Relaxed structures from a DFT study of SiF4 adsorbed on Ge(100)-(2×1), with one OH and one H on each dimer, and every OH on the same side of the row

They can include metastable forms and reference structures, such as a clean host or a free molecule. Learned potentials proposed many of the starting structures, and made any amorphous part.

A slab (F4Ge56H24O4Si), relaxed in r2SCAN+rVV10 with the first 32 atoms held:
89
Lattice="11.3135 0 0 0 11.3135 0 0 0 28" pbc="T T F"
H 3.679 0.85 5.012
H 9.329 0.845 5
H 4.81 1.982 5.005
H 10.466 1.981 5.005
H 0.845 3.673 5
H 6.507 3.678 5.011
H 1.98 4.81 5.005
H 7.639 4.811 5.005
H 3.673 6.502 5
H 9.335 6.507 5.012
H 4.809 7.638 5.005
H 10.467 7.639 5.005
H 0.85 9.335 5.012
H 6.502 9.33 5
H 1.982 10.467 5.005
H 7.637 10.466 5.005
Ge 2.828 0 5.94
Ge 8.485 0 5.94
Ge 0 2.828 5.94
Ge 5.657 2.828 5.94
Ge 2.828 5.657 5.94
Ge 8.485 5.657 5.94
Ge 0 8.485 5.94
Ge 5.657 8.485 5.94
Ge 1.414 1.414 7.354
Ge 7.071 1.414 7.354
Ge 4.243 4.243 7.354
Ge 9.899 4.243 7.354
Ge 1.414 7.071 7.354
Ge 7.071 7.071 7.354
Ge 4.243 9.899 7.354
Ge 9.899 9.899 7.354
Ge 11.289 0.02 8.761
Ge 8.497 2.802 8.756
Ge 2.808 2.853 8.763
Ge 0.023 5.65 8.762
Ge 5.634 5.676 8.761
Ge 2.843 8.453 8.756
Ge 8.467 8.508 8.765
Ge 5.688 11.299 8.759
Ge 4.266 1.433 10.088
Ge 7.068 4.237 10.089
Ge 9.915 7.09 10.105
Ge 1.398 9.876 10.084
Ge 9.883 1.407 10.247
Ge 1.416 4.255 10.25
Ge 4.229 7.059 10.249
Ge 7.079 9.907 10.255
Ge 8.521 5.627 11.428
Ge 2.875 11.264 11.391
Ge 5.649 2.858 11.498
Ge 11.302 8.509 11.52
Ge 8.484 0.006 11.74
Ge 11.289 2.845 11.673
Ge 2.814 5.663 11.737
Ge 5.658 8.473 11.676
Ge 1.477 1.299 12.847
Ge 7.156 6.974 12.913
Ge 6.998 1.508 13.031
Ge 9.825 4.31 13.032
Ge 4.18 9.944 12.995
Ge 4.303 4.204 13.084
Ge 1.325 7.143 13.051
Ge 9.947 9.845 13.112
Ge 3.347 2.186 14.108
Ge 0.614 10.821 14.236
Ge 5.154 0.476 14.258
Ge 7.965 3.354 14.312
Ge 6.236 5.184 14.287
Ge 10.781 6.169 14.306
Ge 8.963 7.91 14.267
Ge 2.337 8.989 14.291
H 5.437 0.159 15.731
H 8.353 2.983 15.75
H 2.717 8.663 15.742
O 0.514 0.402 15.822
O 2.686 2.463 15.849
F 2.591 4.89 15.839
H 11.129 5.794 15.751
O 6.07 6.051 15.847
O 8.386 8.318 15.909
H 1.883 1.956 16.07
H 7.669 7.714 16.157
F 4.763 3.367 16.395
H 5.568 5.591 16.536
H 0.18 11.184 16.553
Si 3.315 3.908 16.877
F 3.992 5.096 17.754
F 2.46 3.297 18.067

A slab (F4Ge56H24O4Si), relaxed in r2SCAN+rVV10 with the first 32 atoms held:
89
Lattice="11.3135 0 0 0 11.3135 0 0 0 28" pbc="T T F"
H 3.679 0.85 5.012
H 9.329 0.845 5
H 4.81 1.982 5.005
H 10.466 1.981 5.005
H 0.845 3.673 5
H 6.507 3.678 5.011
H 1.98 4.81 5.005
H 7.639 4.811 5.005
H 3.673 6.502 5
H 9.335 6.507 5.012
H 4.809 7.638 5.005
H 10.467 7.639 5.005
H 0.85 9.335 5.012
H 6.502 9.33 5
H 1.982 10.467 5.005
H 7.637 10.466 5.005
Ge 2.828 0 5.94
Ge 8.485 0 5.94
Ge 0 2.828 5.94
Ge 5.657 2.828 5.94
Ge 2.828 5.657 5.94
Ge 8.485 5.657 5.94
Ge 0 8.485 5.94
Ge 5.657 8.485 5.94
Ge 1.414 1.414 7.354
Ge 7.071 1.414 7.354
Ge 4.243 4.243 7.354
Ge 9.899 4.243 7.354
Ge 1.414 7.071 7.354
Ge 7.071 7.071 7.354
Ge 4.243 9.899 7.354
Ge 9.899 9.899 7.354
Ge 11.29 0.02 8.761
Ge 8.497 2.802 8.756
Ge 2.808 2.853 8.763
Ge 0.023 5.65 8.762
Ge 5.634 5.676 8.761
Ge 2.842 8.453 8.756
Ge 8.467 8.508 8.765
Ge 5.688 11.299 8.759
Ge 4.266 1.433 10.088
Ge 7.068 4.237 10.089
Ge 9.915 7.09 10.105
Ge 1.398 9.877 10.084
Ge 9.884 1.407 10.247
Ge 1.416 4.255 10.25
Ge 4.229 7.059 10.249
Ge 7.079 9.907 10.255
Ge 8.521 5.627 11.428
Ge 2.875 11.264 11.392
Ge 5.649 2.858 11.499
Ge 11.302 8.509 11.52
Ge 8.485 0.006 11.74
Ge 11.289 2.845 11.673
Ge 2.815 5.663 11.737
Ge 5.658 8.473 11.676
Ge 1.477 1.299 12.848
Ge 7.156 6.973 12.913
Ge 6.998 1.508 13.031
Ge 9.825 4.31 13.032
Ge 4.18 9.943 12.995
Ge 4.303 4.204 13.086
Ge 1.325 7.143 13.051
Ge 9.947 9.845 13.112
Ge 3.347 2.185 14.108
Ge 0.614 10.82 14.237
Ge 5.155 0.476 14.258
Ge 7.965 3.354 14.312
Ge 6.236 5.184 14.288
Ge 10.781 6.169 14.306
Ge 8.963 7.91 14.267
Ge 2.337 8.989 14.291
H 5.437 0.16 15.731
H 2.717 8.663 15.742
O 0.512 0.401 15.822
H 8.353 2.983 15.75
F 2.597 4.888 15.849
H 11.131 5.794 15.75
O 6.071 6.049 15.85
O 2.69 2.459 15.851
O 8.384 8.317 15.908
H 1.884 1.957 16.072
H 7.667 7.713 16.155
F 4.769 3.36 16.392
H 5.571 5.587 16.539
H 0.177 11.183 16.553
Si 3.323 3.901 16.881
F 4.005 5.085 17.759
F 2.469 3.289 18.07

A slab (F4Ge56H24O4Si), relaxed in r2SCAN+rVV10 with the first 32 atoms held:
89
Lattice="11.3135 0 0 0 11.3135 0 0 0 28" pbc="T T F"
H 3.679 0.85 5.012
H 9.329 0.845 5
H 4.81 1.982 5.005
H 10.466 1.981 5.005
H 0.845 3.673 5
H 6.507 3.678 5.011
H 1.98 4.81 5.005
H 7.639 4.811 5.005
H 3.673 6.502 5
H 9.335 6.507 5.012
H 4.809 7.638 5.005
H 10.467 7.639 5.005
H 0.85 9.335 5.012
H 6.502 9.33 5
H 1.982 10.467 5.005
H 7.637 10.466 5.005
Ge 2.828 0 5.94
Ge 8.485 0 5.94
Ge 0 2.828 5.94
Ge 5.657 2.828 5.94
Ge 2.828 5.657 5.94
Ge 8.485 5.657 5.94
Ge 0 8.485 5.94
Ge 5.657 8.485 5.94
Ge 1.414 1.414 7.354
Ge 7.071 1.414 7.354
Ge 4.243 4.243 7.354
Ge 9.899 4.243 7.354
Ge 1.414 7.071 7.354
Ge 7.071 7.071 7.354
Ge 4.243 9.899 7.354
Ge 9.899 9.899 7.354
Ge 11.296 0.022 8.765
Ge 2.805 2.848 8.761
Ge 8.517 2.814 8.759
Ge 0.012 5.63 8.756
Ge 5.636 5.681 8.763
Ge 2.852 8.478 8.762
Ge 8.462 8.504 8.761
Ge 5.671 11.281 8.756
Ge 4.227 1.391 10.083
Ge 7.095 4.261 10.088
Ge 9.897 7.065 10.089
Ge 1.431 9.918 10.105
Ge 1.399 4.235 10.246
Ge 4.245 7.083 10.25
Ge 7.058 9.887 10.249
Ge 9.908 1.422 10.255
Ge 5.703 2.778 11.391
Ge 0.036 8.454 11.428
Ge 2.818 0.023 11.519
Ge 8.479 5.685 11.498
Ge 0 2.833 11.739
Ge 2.805 5.672 11.673
Ge 5.644 8.491 11.736
Ge 8.488 11.301 11.675
Ge 4.308 4.127 12.847
Ge 9.986 9.802 12.914
Ge 7.01 1.458 12.994
Ge 9.828 4.335 13.031
Ge 1.341 7.138 13.032
Ge 1.464 1.36 13.111
Ge 7.132 7.031 13.083
Ge 4.154 9.971 13.05
Ge 6.177 5.014 14.108
Ge 3.445 2.335 14.236
Ge 5.167 0.504 14.29
Ge 7.984 3.304 14.258
Ge 10.795 6.182 14.312
Ge 9.065 8.011 14.285
Ge 2.297 8.996 14.305
Ge 0.48 10.738 14.266
H 5.548 0.178 15.741
H 8.268 2.985 15.73
O 3.346 3.228 15.822
O 5.516 5.29 15.849
H 11.18 5.811 15.75
F 5.42 7.716 15.835
H 2.646 8.621 15.75
O 8.897 8.877 15.846
O 11.218 11.146 15.909
H 4.713 4.782 16.069
H 10.502 10.542 16.158
F 7.591 6.199 16.399
H 8.407 8.408 16.538
H 3.016 2.694 16.553
Si 6.141 6.737 16.877
F 6.813 7.926 17.755
F 5.282 6.125 18.064

A slab (F4Ge56H24O4Si), relaxed in r2SCAN+rVV10 with the first 32 atoms held:
89
Lattice="11.3135 0 0 0 11.3135 0 0 0 28" pbc="T T F"
H 3.679 0.85 5.012
H 9.329 0.845 5
H 4.81 1.982 5.005
H 10.466 1.981 5.005
H 0.845 3.673 5
H 6.507 3.678 5.011
H 1.98 4.81 5.005
H 7.639 4.811 5.005
H 3.673 6.502 5
H 9.335 6.507 5.012
H 4.809 7.638 5.005
H 10.467 7.639 5.005
H 0.85 9.335 5.012
H 6.502 9.33 5
H 1.982 10.467 5.005
H 7.637 10.466 5.005
Ge 2.828 0 5.94
Ge 8.485 0 5.94
Ge 0 2.828 5.94
Ge 5.657 2.828 5.94
Ge 2.828 5.657 5.94
Ge 8.485 5.657 5.94
Ge 0 8.485 5.94
Ge 5.657 8.485 5.94
Ge 1.414 1.414 7.354
Ge 7.071 1.414 7.354
Ge 4.243 4.243 7.354
Ge 9.899 4.243 7.354
Ge 1.414 7.071 7.354
Ge 7.071 7.071 7.354
Ge 4.243 9.899 7.354
Ge 9.899 9.899 7.354
Ge 11.29 0.018 8.761
Ge 8.499 2.797 8.756
Ge 2.811 2.851 8.765
Ge 0.031 5.642 8.759
Ge 5.633 5.677 8.761
Ge 2.84 8.459 8.756
Ge 8.464 8.509 8.763
Ge 5.68 11.306 8.762
Ge 4.258 1.434 10.105
Ge 7.055 4.22 10.084
Ge 9.923 7.09 10.088
Ge 1.411 9.894 10.089
Ge 9.886 1.402 10.249
Ge 4.227 7.064 10.247
Ge 1.422 4.25 10.255
Ge 7.073 9.912 10.25
Ge 8.531 5.607 11.392
Ge 2.864 11.283 11.428
Ge 5.646 2.853 11.519
Ge 11.306 8.515 11.498
Ge 8.472 0.006 11.737
Ge 0.002 2.816 11.675
Ge 2.828 5.662 11.74
Ge 5.633 8.502 11.673
Ge 7.135 6.956 12.848
Ge 1.5 1.317 12.914
Ge 9.837 4.287 12.994
Ge 1.342 7.165 13.03
Ge 4.169 9.967 13.032
Ge 6.982 1.487 13.05
Ge 4.291 4.189 13.112
Ge 9.96 9.861 13.085
Ge 9.005 7.842 14.109
Ge 6.271 5.164 14.237
Ge 5.125 0.512 14.305
Ge 3.307 2.253 14.267
Ge 7.994 3.333 14.291
Ge 10.812 6.132 14.257
Ge 2.309 9.011 14.312
Ge 0.58 10.841 14.288
H 8.374 3.006 15.741
H 11.096 5.814 15.729
H 2.697 8.639 15.75
H 5.475 0.137 15.75
O 0.414 0.393 15.849
O 6.171 6.058 15.823
F 8.255 10.545 15.845
O 2.73 2.66 15.909
O 8.347 8.118 15.851
H 7.541 7.614 16.072
H 2.014 2.055 16.157
F 10.426 9.018 16.397
H 11.229 11.245 16.539
H 5.837 5.526 16.553
Si 8.979 9.561 16.881
F 9.659 10.747 17.758
F 8.126 8.948 18.071

A slab (F4Ge56H24O4Si), relaxed in r2SCAN+rVV10 with the first 32 atoms held:
89
Lattice="11.3135 0 0 0 11.3135 0 0 0 28" pbc="T T F"
H 3.679 0.85 5.012
H 9.329 0.845 5
H 4.81 1.982 5.005
H 10.466 1.981 5.005
H 0.845 3.673 5
H 6.507 3.678 5.011
H 1.98 4.81 5.005
H 7.639 4.811 5.005
H 3.673 6.502 5
H 9.335 6.507 5.012
H 4.809 7.638 5.005
H 10.467 7.639 5.005
H 0.85 9.335 5.012
H 6.502 9.33 5
H 1.982 10.467 5.005
H 7.637 10.466 5.005
Ge 2.828 0 5.94
Ge 8.485 0 5.94
Ge 0 2.828 5.94
Ge 5.657 2.828 5.94
Ge 2.828 5.657 5.94
Ge 8.485 5.657 5.94
Ge 0 8.485 5.94
Ge 5.657 8.485 5.94
Ge 1.414 1.414 7.354
Ge 7.071 1.414 7.354
Ge 4.243 4.243 7.354
Ge 9.899 4.243 7.354
Ge 1.414 7.071 7.354
Ge 7.071 7.071 7.354
Ge 4.243 9.899 7.354
Ge 9.899 9.899 7.354
Ge 11.292 0.019 8.761
Ge 8.496 2.807 8.761
Ge 2.81 2.851 8.759
Ge 0.024 5.643 8.759
Ge 5.635 5.677 8.764
Ge 2.847 8.457 8.759
Ge 8.463 8.507 8.76
Ge 5.681 11.298 8.758
Ge 4.254 1.425 10.089
Ge 7.059 4.235 10.101
Ge 9.906 7.081 10.092
Ge 1.415 9.893 10.088
Ge 9.889 1.41 10.245
Ge 1.425 4.255 10.245
Ge 7.064 9.894 10.247
Ge 4.24 7.068 10.257
Ge 8.502 5.643 11.441
Ge 2.868 11.284 11.429
Ge 5.639 2.839 11.497
Ge 11.31 8.497 11.478
Ge 0.005 2.832 11.669
Ge 2.832 5.66 11.731
Ge 5.649 8.487 11.71
Ge 8.468 11.31 11.706
Ge 1.51 1.342 12.907
Ge 6.98 1.468 13.018
Ge 9.844 4.302 12.992
Ge 7.15 6.991 12.971
Ge 1.345 7.159 13.024
Ge 9.96 9.852 13.037
Ge 4.182 9.973 13.035
Ge 4.287 4.17 13.087
Ge 6.275 5.077 14.214
Ge 9.045 7.91 14.213
Ge 0.573 10.834 14.207
Ge 5.133 0.512 14.309
Ge 3.319 2.254 14.273
Ge 8.018 3.294 14.256
Ge 10.822 6.144 14.274
Ge 2.301 9.028 14.273
H 8.368 2.972 15.714
H 11.149 5.798 15.735
H 2.59 8.724 15.744
H 5.502 0.151 15.752
O 0.331 0.266 15.835
O 5.798 8.466 15.772
H 6.785 8.507 15.811
O 2.728 2.668 15.907
F 6.079 5.51 15.914
O 8.486 8.401 15.89
H 2.037 2.045 16.171
H 8.631 7.696 16.533
H 11.304 10.96 16.489
F 3.93 6.921 16.79
Si 5.077 7.944 17.103
F 4.37 9.14 17.848
F 6.101 7.323 18.121
